{"compound": "FeCu", "space_group": "Cmme", "method": "DFT-r2SCAN", "Fe 3d PDOS per atom integrated over occupied states": 6.7, "centre of gravity of the occupied Fe 3d states with respect to the Fermi energy [eV]": -2.79, "Cu 3d PDOS per atom integrated over occupied states": 9.8, "centre of gravity of the occupied Cu 3d states with respect to the Fermi energy [eV]": -3.19}
{"compound": "Y5PtAg4", "space_group": "P4/mmm", "method": "DFT-r2SCAN", "real part of the dielectric constant at a wavelength of 633 nm": -3.9, "imaginary part of the dielectric constant at a wavelength of 633 nm": 5.9}